{"formula": "the product complex of the gas-phase ligand exchange TiHCl3 + SiH4 → TiH2Cl2 + SiH3Cl", "case": "singlet", "xc": "ωB97X-D3(BJ)", "scissile Ti–Cl bond distance [Å]": 2.54, "Mayer bond index of the Ti-Cl bond that the reaction cleaves": 0.40, "scissile Si–H bond distance [Å]": 2.54, "Mayer bond index of the Si-H bond that the reaction cleaves": 0.06, "separation of the titanium and hydrogen atoms between which the reaction forms a bond [Å]": 1.67, "Ti-H Mayer bond order (bond formed by the reaction)": 0.84}
{"formula": "gas-phase ligand exchange Ti(N(CH3)2)2Cl2 + AlCl3 → Ti(N(CH3)2)Cl3 + Al(N(CH3)2)Cl2", "xc": "ωB97X-D3(BJ)", "length of the newly formed Ti–Cl bond in the first product [Å]": 2.20, "MBO of the newly formed Ti–Cl bond in product 1": 1.08, "Hirshfeld charge q(Ti) in the first product [e]": 0.43, "distance between the newly bonded Al and N atoms in the second product [Å]": 1.75, "MBO(Al–N) for the new bond in the second product": 1.25, "net charge on Al in the second product from Hirshfeld population analysis [e]": 0.55}
{"formula": "TiCl4 + GeH3 → TiCl3 + GeH3Cl (abstraction, gas phase)", "xc": "ωB97X-D3(BJ)", "Ti–Cl bond distance (reacting bond, first reactant) [Å]": 2.16, "MBO(Ti–Cl) for the reacting bond in the first reactant": 1.20, "atomic charge of Ti in the first reactant from Hirshfeld population analysis [e]": 0.42}